Calculated properties

Task: estimate the G0W0@ωB97X-D3(BJ)//ωB97X-D3(BJ) result for gaseous Zn(NEt2)2 (name: bis(diethylamido)zinc) (remark: not checked against measurements).
Answer: negative of the energy of occupied level 14 relative to vacuum, counted from the highest, degenerate levels grouped 15.3 eV, negative of the energy of occupied level 15 relative to vacuum, counted from the highest, degenerate levels grouped 15.9 eV, negative of the energy of occupied level 16 relative to vacuum, counted from the highest, degenerate levels grouped 16.4 eV, negative of the energy of occupied level 17 relative to vacuum, counted from the highest, degenerate levels grouped 16.5 eV, negative of the energy of occupied level 18 relative to vacuum, counted from the highest, degenerate levels grouped 16.6 eV and negative of the energy of occupied level 19 relative to vacuum, counted from the highest, degenerate levels grouped 19.0 eV

Task: estimate the G0W0@ωB97X-D3(BJ)//ωB97X-D3(BJ) result for gaseous Si(iPr)Cl3 (name: trichloro(isopropyl)silane) (remark: not checked against measurements).
Answer: negative of the energy of occupied level 14 relative to vacuum, counted from the highest, degenerate levels grouped 20.1 eV, negative of the energy of occupied level 15 relative to vacuum, counted from the highest, degenerate levels grouped 22.8 eV, negative of the energy of occupied level 16 relative to vacuum, counted from the highest, degenerate levels grouped 25.2 eV, negative of the energy of occupied level 17 relative to vacuum, counted from the highest, degenerate levels grouped 25.3 eV and negative of the energy of occupied level 18 relative to vacuum, counted from the highest, degenerate levels grouped 26.4 eV

Q: What does G0W0@ωB97X-D3(BJ)//ωB97X-D3(BJ) give for gaseous Mg(NH2)(NEt2) (name: amido(diethylamido)magnesium) (remark: not checked against measurements)?
A: The negative of the energy of occupied level 14 relative to vacuum, counted from the highest, degenerate levels grouped is 15.9 eV, the negative of the energy of occupied level 15 relative to vacuum, counted from the highest, degenerate levels grouped is 18.9 eV, the negative of the energy of occupied level 16 relative to vacuum, counted from the highest, degenerate levels grouped is 20.1 eV, the negative of the energy of occupied level 17 relative to vacuum, counted from the highest, degenerate levels grouped is 22.7 eV, the negative of the energy of occupied level 18 relative to vacuum, counted from the highest, degenerate levels grouped is 24.4 eV and the negative of the energy of occupied level 19 relative to vacuum, counted from the highest, degenerate levels grouped is 24.9 eV.